Simulation summary

Calculations on a surface O atom (bonded to 4 La; 1.1 Å below the adsorbate-free surface's top heavy atom) beside reacted acetic acid (split into C2H3O2 (on La) and H (on O)) on bare (0001)-oriented slab of hexagonal La2O3 (adsorbate coverage of 0.83 per nm²) with r2SCAN on r2SCAN+rVV10 geometries (remark: other products may be lower; a little less sure, as it converged slowly) yield a Bader atomic charge q(O) in the core-hole final state, hole charge counted of -0.84 e.